Calculated properties

alpha-bismuth octaborate; hybrid DFT (HSE06); theoretical energy gap 5.88 eV
Cs2AgBaBr5 in Cmc21; r²SCAN+rVV10; theoretical energy gap 3.18 eV